Relaxed structures from a DFT study of Hf(NH2)Br4 adsorbed on Hf/N-terminated HfN(100)

They can include metastable forms and reference structures, such as a clean host or a free molecule. Learned potentials proposed many of the starting structures, and made any amorphous part.

A slab (Br4H2Hf41N41), relaxed in rev-vdW-DF2 with the first 40 atoms held:
88
Lattice="10.1277 0 0 0 10.1277 0 0 0 25" pbc="T T F"
N 0.01 0 6
Hf 5.074 0 6
N 3.048 1.013 6
Hf 8.112 1.013 6
Hf 1.023 2.026 6
N 6.087 2.026 6
Hf 4.061 3.038 6
N 9.125 3.038 6
N 2.035 4.051 6
Hf 7.099 4.051 6
Hf 0.01 5.064 6
N 5.074 5.064 6
Hf 3.048 6.077 6
N 8.112 6.077 6
N 1.023 7.089 6
Hf 6.087 7.089 6
N 4.061 8.102 6
Hf 9.125 8.102 6
Hf 2.035 9.115 6
N 7.099 9.115 6
Hf 0.01 0 8.265
N 5.074 0 8.265
Hf 3.048 1.013 8.265
N 8.112 1.013 8.265
N 1.023 2.026 8.265
Hf 6.087 2.026 8.265
N 4.061 3.038 8.265
Hf 9.125 3.038 8.265
Hf 2.035 4.051 8.265
N 7.099 4.051 8.265
N 0.01 5.064 8.265
Hf 5.074 5.064 8.265
N 3.048 6.077 8.265
Hf 8.112 6.077 8.265
Hf 1.023 7.089 8.265
N 6.087 7.089 8.265
Hf 4.061 8.102 8.265
N 9.125 8.102 8.265
N 2.035 9.115 8.265
Hf 7.099 9.115 8.265
Hf 5.065 0.035 10.52
Hf 8.099 1.023 10.513
Hf 1.06 2.041 10.525
Hf 7.065 4.042 10.52
Hf 0.026 5.052 10.517
Hf 3.054 6.035 10.524
Hf 6.078 7.076 10.511
Hf 9.126 8.102 10.516
Hf 2.046 9.128 10.511
N 0.012 0.011 10.563
N 3.052 1.011 10.563
N 6.087 2.028 10.567
N 9.126 3.038 10.565
N 2.032 4.049 10.557
N 5.072 5.064 10.562
N 8.111 6.067 10.563
N 1.033 7.088 10.561
N 4.061 8.1 10.568
N 7.091 9.116 10.565
Hf 4.061 3.038 10.688
Hf 9.119 3.038 12.697
Hf 8.117 6.084 12.699
Hf 1.013 7.096 12.693
Hf 4.063 8.099 12.699
Hf 7.108 9.113 12.7
Hf 0.009 10.122 12.698
Hf 3.038 0.981 12.83
N 8.145 1 12.779
N 0.995 2.02 12.803
Hf 6.12 2.007 12.836
N 7.127 4.062 12.788
Hf 5.094 5.09 12.829
N 10.117 5.071 12.809
N 3.033 6.1 12.802
N 6.101 7.12 12.771
N 9.126 8.103 12.843
N 2.026 9.083 12.771
N 5.086 10.097 12.789
Hf 2.011 4.062 12.876
N 4.065 3.035 13.017
N 2.067 4.043 15.114
Hf 4.026 3.056 15.287
Br 2.82 0.673 15.517
Br 6.456 1.837 15.539
Br 5.217 5.446 15.514
H 1.351 3.493 15.604
H 2.091 4.949 15.595
Br 3.822 3.159 17.863

A slab (Br4H2Hf41N41), relaxed in rev-vdW-DF2 with the first 40 atoms held:
88
Lattice="10.1277 0 0 0 10.1277 0 0 0 25" pbc="T T F"
N 0.01 0 6
Hf 5.074 0 6
N 3.048 1.013 6
Hf 8.112 1.013 6
Hf 1.023 2.026 6
N 6.087 2.026 6
Hf 4.061 3.038 6
N 9.125 3.038 6
N 2.035 4.051 6
Hf 7.099 4.051 6
Hf 0.01 5.064 6
N 5.074 5.064 6
Hf 3.048 6.077 6
N 8.112 6.077 6
N 1.023 7.089 6
Hf 6.087 7.089 6
N 4.061 8.102 6
Hf 9.125 8.102 6
Hf 2.035 9.115 6
N 7.099 9.115 6
Hf 0.01 0 8.265
N 5.074 0 8.265
Hf 3.048 1.013 8.265
N 8.112 1.013 8.265
N 1.023 2.026 8.265
Hf 6.087 2.026 8.265
N 4.061 3.038 8.265
Hf 9.125 3.038 8.265
Hf 2.035 4.051 8.265
N 7.099 4.051 8.265
N 0.01 5.064 8.265
Hf 5.074 5.064 8.265
N 3.048 6.077 8.265
Hf 8.112 6.077 8.265
Hf 1.023 7.089 8.265
N 6.087 7.089 8.265
Hf 4.061 8.102 8.265
N 9.125 8.102 8.265
N 2.035 9.115 8.265
Hf 7.099 9.115 8.265
Hf 5.062 0.009 10.514
Hf 8.146 1.023 10.52
Hf 4.027 3.028 10.52
Hf 7.111 4.042 10.514
Hf 0.018 5.028 10.52
Hf 3.04 6.065 10.51
Hf 6.087 7.089 10.52
Hf 9.133 8.114 10.51
Hf 2.027 9.15 10.519
N 3.05 1.015 10.572
N 6.087 2.026 10.569
N 9.123 3.036 10.572
N 2.033 4.053 10.563
N 5.073 5.055 10.564
N 8.122 6.074 10.563
N 1.023 7.089 10.567
N 4.051 8.105 10.563
N 7.101 9.124 10.564
N 0.012 10.126 10.563
Hf 1.023 2.026 10.681
Hf 6.086 2.026 12.702
Hf 5.074 5.072 12.699
Hf 8.104 6.078 12.699
Hf 1.023 7.089 12.7
Hf 4.07 8.101 12.698
Hf 7.099 9.107 12.699
Hf 3.063 1.006 12.84
N 8.085 1.003 12.79
N 4.088 3.048 12.79
Hf 9.11 3.046 12.84
Hf 2.05 4.08 12.819
N 7.072 4.06 12.78
N 10.125 5.089 12.789
N 3.059 6.107 12.772
N 6.087 7.09 12.849
N 9.114 8.072 12.772
N 2.048 9.09 12.789
N 5.101 10.119 12.78
Hf 10.123 10.098 12.819
N 1.023 2.025 13.024
Hf 1.022 2.026 15.406
Br 2.23 4.441 15.502
Br 9.941 9.738 15.502
Br 3.41 0.832 15.565
Br 8.763 3.221 15.565
N 1.022 2.026 17.448
H 1.755 1.644 18.046
H 0.289 2.41 18.045
